When YMg2Pd5 (space group I4/mmm, no. 139) is calculated with r2SCAN, the average Bader volume of Y is 13.5 Å3, the average Bader volume of Mg is 5.4 Å3 and the average Bader volume of Pd is 21.4 Å3. We ran r2SCAN on Mn2FeAl (space group P4mm, no. 99) and found that its average Bader volume of Mn is 13.9 Å3, its average Bader volume of Fe is 15.2 Å3 and its average Bader volume of Al is 10.8 Å3.